At the PBE+D3(BJ) level, SbVSe4 in P-6m2 shows a net moment of 0.15 μB/atom.